First-principles data

At the r2SCAN+rVV10 level, a (1-10) slab of C18H5BO2NSClF10 (#2) shows a surface energy of 0.1 J/m².